First-principles data

According to r2SCAN+rVV10, a free-standing (100) slab of tetragonal (P42/nmc) HfO2 with 8 cation layers (indexed with a = 3.6 Å, b = 3.6 Å, c = 5.2 Å, 1 × (O → 2 F) per 37 Å² surface cell on each side) (remark: not checked against measurements; it may have no barrier to the lower form; only metastable) has an energy above the lowest structure found for this film of 42 meV per cation and a magnitude of the difference between its faces' vacuum levels of 0.00 eV.